- bare monoclinic HfO2(001), surface O atom (bonded to 2 Hf, and to Mo of the adsorbate; level with the adsorbate-free surface's top heavy atom) beside intact adsorbed MoO2Cl2, coverage 0.95 per nm²: PBEsol ΔSCF on r2SCAN+rVV10 geometries (remark: its lab check passed, but had no case like this; the surface is metastable, as it has a lower form; partly dissociated, with a bond stretched by over 18%; at best metastable, as a reacted form is lower; a bond of the surface opens) O 1s core-electron binding energy (CEBE) from the adsorbate-free substrate's vacuum level on a scale anchored to one measured line 535.54 eV, ΔBE(O 1s) vs. the substrate peak -0.64 eV
- amorphous InGaZnO4 of low density (4.75 g/cm³), Zn atom (bonded to 4 O and 1 H; to 5 O without the defect; 1.92 Å from the defect) at an O vacancy holding two H (charge +2; as one H on metal and a hydroxyl; the missing O was bonded to 2 In, 1 Ga and 1 Zn; nearest metals Zn at 2.0 Å, Ga at 2.1 Å, In at 2.6 Å, In at 2.7 Å and Ga at 3.3 Å): LAK on r2SCAN geometries (remark: such values missed their lab check; a learned potential made the glass) QCC C_Q for Zn-67 -11.7 MHz
- a-SiO2 (4.1 OH/nm²), reaction O-H* + MoCl5 → O-MoCl4* + HCl at a full inhibitor layer of (dimethylamino)trimethylsilane (bound by SiMe3(NMe2) + H* → SiC3H9* + C2H7N; 2.8 per nm²), less one molecule per cell,, A = 1.45 nm², P = 10 Pa: transition-state theory on HSE06-D3(BJ)//r2SCAN+rVV10 (remark: not checked against measurements; one patch of a glass that a learned potential made; the slab has a lower form; with estimated vibrations) Arrhenius activation energy for reaction from the adsorbed state (400 °C) 0.87 eV, log k (base 10, k in s⁻¹) for the surface reaction from the adsorbed state at 400 °C 5.6, log10 of the probability of reaction per gas-surface collision at 400 °C -6.0
- reaction MoCp(CO)2(NO)* + O* → Mo(cyclo[CCHCHCHCH])(CO)2(NO)* + OH* on Mo(111): rev-vdW-DF2 (remark: further bonds break past the saddle) dTS(C-H), breaking bond 1.40 angstrom, length of the forming H-O bond in the transition state 1.24 angstrom, imaginary frequency of the transition state (magnitude, rigid slab) 1355 1/cm, transition-state net Bader charge of the adsorbate -3.70 e, ZPE difference between transition state and initial state -0.14 eV